{"compound": "Na4MoO4Te", "space_group": "P-42m", "system": "(101) facet, against: GaAs", "method": "band alignment in DD-RSH-CAM (as a correction to r²SCAN+rVV10)", "conduction band discontinuity ΔEc relative to GaAs calculated with DD-RSH-CAM [eV]": 2.54, "valence band barrier ΔEv for holes from GaAs calculated with DD-RSH-CAM [eV]": 0.21, "DD-RSH-CAM limiting barrier height for carriers from GaAs [eV]": 0.21}